According to HSE06+D3, C2H8ClN (C2/m, No. 12) has a mean distance from the Cl site to its 2 nearest neighbours of 2.081 Å.

At the r²SCAN level, SrHOCl (C2/m, No. 12) shows a mean distance from the Cl site to its 2 nearest neighbours of 2.863 Å.

At the r2SCAN+D3(BJ) level, AgCl4 (C2/m, No. 12) shows a mean distance from the Cl site to its 2 nearest neighbours of 2.613 Å.

At the r²SCAN level, AgGa2S3Cl (Cm) shows a mean distance from the Cl site to its 2 nearest neighbours of 2.448 Å.